At the r2SCAN on r2SCAN+rVV10 geometries level, a surface Mg atom (bonded to 5 O, and to N of the adsorbate; 0.1 Å above the adsorbate-free surface's top heavy atom; one of 3 alike) beside intact adsorbed Hf(NEtMe)4 on clean MgO(100) slab (coverage 0.71 per nm²) shows a Bader effective charge of magnesium in the ground state of 1.68 e, a Mg Bader charge (core-hole state, incl. hole charge) of 2.25 e and a max–min spread in initial-state Mg 2p3/2 chemical shifts among like atoms of 0.10 eV.